Simulation summary

With DFT (r2SCAN), we obtain for Ti 2p in Ti5Ge4 [No. 62] (reference: titanium, in space group 194) a BE relative to EF of 453.89 eV, a XPS binding energy shift of 0.09 eV, a core-level shift excluding final-state screening of 0.09 eV and a screening correction to the initial-state core-level shift of -0.01 eV. Calculations on Gd5La3O12 [No. 24] with DFT (r2SCAN) yield a mean on-site force constant Φii of La of 209 N/m, a mean on-site force constant Φii of Gd of 224 N/m and a mean on-site force constant Φii of O of 133 N/m. With r2SCAN + spin-orbit coupling, we obtain for holes in CaTaNbO6 [P-31c] a maximum power factor per unit relaxation time (PF/τ) at room temperature of 19 ×10¹⁰ W/(m K² s), a maximum power factor per unit relaxation time (PF/τ) at 600 K of 27 ×10¹⁰ W/(m K² s) and a maximum power factor per unit relaxation time (PF/τ) at 900 K of 29 ×10¹⁰ W/(m K² s). Calculations on electron carriers in Pt2La2O7 [No. 227] with HSE06 + spin-orbit coupling yield a thermopower at room temperature for a doping level of 1e+18 cm⁻³ of -540 μV/K, a thermopower at room temperature for a doping level of 1e+19 cm⁻³ of -343 μV/K, a thermopower at room temperature for a doping level of 1e+20 cm⁻³ of -160 μV/K and a thermopower at room temperature for a doping level of 1e+21 cm⁻³ of -45 μV/K.